1. CSi5 (space group P-6m2): r²SCAN electronic DOS in a window of about ±0.4 eV centered on the Fermi energy 0.101 states/eV per atom